Simulation summary

With HISS, we obtain for a (10-10) slab of strontium lead telluride SrPb<sub>2</sub>Te<sub>3</sub> in P-3m1 (11.9 Å film) a CBM depth below vacuum of 4.0 eV.
With r2SCAN+D4, we obtain for a neutral vacancy on the Ag sublattice in francium silver copper selenide FrAg<sub>2</sub>CuSe<sub>2</sub> in C2/m (24-atom cell) a cell spin magnetic moment of 1 μ_B and a maximum local spin moment of 0.229 μ_B.
Calculations on the intermetallic Ir<sub>3</sub>Zn<sub>2</sub>(10-11) surface in R-3m (4.7 Å film) with optB88-vdW yield an electronic density of states near the Fermi level (within about 0.2 eV) of 1.324 states/eV per atom.
Calculations on the (110) surface of MoMnIrSi in F-43m (6.3 Å film) with DFT (PBEsol) (remark: doubtful) yield a work function φ of 4.7 eV.
With HISS, we obtain for the (100) surface of Mg4MnSTe4 in I-4 (4.9 Å film) a calculated E<sub>g</sub> of 2.4 eV.
Calculations on the intermetallic NiAuSn<sub>2</sub>(100) surface in Pmmn (7.7 Å film) with SevenNet-l3i5 (machine-learned potential) yield a surface energy γ of 0.5 J/m^2.
With r2SCAN+SOC, we obtain for a neutral vacancy on the Zr sublattice (5-fold site) in zirconium titanium carbide Zr<sub>2</sub>TiC<sub>2</sub> in C2/m (30-atom cell) an electronic density of states near the Fermi level (within about 0.4 eV) of 0.528 states/eV per atom.
With HSE12, we obtain for a (001) slab of strontium yttrium fluoride SrY<sub>2</sub>F<sub>8</sub> in C2 (15.4 Å film) a CBM depth below vacuum of 1.0 eV.
Calculations on a neutral Y vacancy (6-fold site) in Y3VO7 in C2221 (44-atom cell) with WC yield a cell spin magnetic moment of 3 μ_B and a maximum local spin moment of 0.623 μ_B.
With hybrid DFT (HSE06), we obtain for the calcium tin telluride CaSn<sub>2</sub>Te<sub>3</sub> in P-3m1 an electron effective mass m* of 0.18 m_0.
Calculations on the rubidium tin antimonide Rb<sub>2</sub>SnSb<sub>2</sub> in Ibam with HISS yield a calculated largest energy gap near the Fermi level of 1.335 eV and a calculated HOMO-LUMO gap of 1.335 eV.
Calculations on a (10-10) slab of strontium platinum silicide SrPt<sub>3</sub>Si<sub>2</sub> in P6<sub>3</sub>/mmc (10.9 Å film) with DFT (r2SCAN) yield a work function φ of 4.3 eV.
With DFT (PBEsol), we obtain for Rb<sub>2</sub>PoBr<sub>6</sub> in Fm-3m (remark: doubtful) a harmonic mean of the directional hole effective masses of 1.694 m_0.
With hybrid DFT (HSE06), we obtain for the neutral H interstitial in barium gold gallium germanide Ba<sub>2</sub>Au<sub>4</sub>GaGe<sub>3</sub> in P-4m2 (30-atom cell, from the pure elements) (remark: doubtful: it includes the strain energy of another functional's geometry) a defect formation energy of 0.2 eV.
Calculations on the intermetallic NiAuIn<sub>2</sub>(11-20) surface in P-3m1 (8.3 Å film) with AM05 (remark: doubtful: it includes the strain energy of another functional's geometry) yield a surface energy γ of 1.1 J/m^2.
Calculations on intermetallic Ba<sub>2</sub>Sr<sub>7</sub> in P-31m with DFT (r2SCAN) yield a lattice parameter along the a axis of 7.566 Å and a cell length c of 10.63 Å.
With hybrid DFT (HSE06), we obtain for a neutral vacancy on the Sn sublattice in zinc aluminum tin nitride ZnAl<sub>2</sub>SnN<sub>4</sub> in Pm (32-atom cell) a cell spin magnetic moment of 4 μ_B and a maximum local spin moment of 0.790 μ_B.
Calculations on intermetallic LuAu<sub>3</sub> in Pmmn with r2SCAN+rVV10 yield an atomic volume of 19 Å3/atom.
With hybrid DFT (HSE06), we obtain for Ti3Pt2NiSi3 in Imm2 (remark: doubtful: it includes the strain energy of another functional's geometry) a formation energy from the elements of -1.0 eV atom⁻¹.
Calculations on the intermetallic Mg<sub>2</sub>Pd<sub>3</sub>Sn(11-20) surface in P-3m1 (11.3 Å film) with DFT (r2SCAN) yield an electronic density of states near the Fermi level (within about 0.2 eV) of 0.384 states/eV per atom.
Calculations on a two-dimensional crystal of Sb<sub>2</sub>SeTe<sub>2</sub> in P-1 (2 layers) with rVV10 yield a CBM depth below vacuum of 4.8 eV.
Calculations on RuIn3 in Pnma with PET-MAD-S 1.6 (machine-learned potential) yield an atomic volume of 21 Å3/atom.
With DFT (PBEsol), we obtain for a (10-10) slab of niobium nickel silicide Nb<sub>2</sub>Ni<sub>3</sub>Si in P6<sub>3</sub>/mmc (8.3 Å film) a surface energy γ of 2.7 J/m^2.
With hybrid DFT (HSE06), we obtain for the (010) surface of ScSbTe3 in Pnma (6.3 Å film) a calculated E<sub>g</sub> (direct) of 0.912 eV.
Calculations on BaReF6 in R-3m with DFT (r2SCAN) yield a formation energy from the elements of -3.1 eV atom⁻¹.
Calculations on the BaSbAs(11-20) surface in P3m1 (12.0 Å film) with DFT (r2SCAN) yield an average nearest-neighbor distance ⟨d<sub>NN</sub>⟩ of 2.898 Å, a height difference between the highest and lowest nuclei in the film of 10.00 Å and a minimum interatomic distance of 2.606 Å.
Calculations on the sodium lithium zirconium oxide Na<sub>2</sub>Li<sub>2</sub>ZrO<sub>4</sub> in C2/m with hybrid DFT (HSE06) yield a calculated largest energy gap near the Fermi level of 5.092 eV and a calculated HOMO-LUMO gap of 5.092 eV.
Calculations on the (001) surface of Ta2PtPd4 in C2/m (12.6 Å film) with DFT (LDA) (remark: doubtful: it includes the strain energy of another functional's geometry) yield a surface energy γ of 3.0 J/m^2.
With r2SCAN+D3(BJ)-ATM, we obtain for an Ir-for-Ti substitution in ilmenite-type zinc metatitanate in R-3 (1 in 8) a cell spin magnetic moment of 1 μ_B and a maximum local spin moment of 0.538 μ_B.
Calculations on a (100) slab of niobium iridium silicide Nb<sub>2</sub>IrSi<sub>2</sub> in P4/mbm (9.2 Å film) with r2SCAN+SOC yield an electronic density of states near the Fermi level (within about 0.2 eV) of 0.574 states/eV per atom.
With DFT (r2SCAN), we obtain for a neutral vacancy on the Ir sublattice (site 1 of 2) in iridium boride Ir<sub>3</sub>B<sub>2</sub> in Fdd2 (30-atom cell) an electronic density of states near the Fermi level (within about 0.4 eV) of 0.495 states/eV per atom.
With hybrid DFT (HSE06), we obtain for a neutral vacancy on the Sr sublattice in barium strontium silicide BaSrSi in Pnma (24-atom cell) (remark: doubtful: the moment doesn't fit the electron count, so bands are partly filled on this k-mesh) a calculated largest energy gap near the Fermi level of 0.294 eV, a calculated HOMO-LUMO gap of 0.000 eV, a cell spin magnetic moment of 1.5 μ_B and a maximum local spin moment of 0.402 μ_B.